compound	space group	theory	volume [Å³ per atom]
Au1 Ni1 Y1 Zn1	R3m	GGA-PBEsol	17.8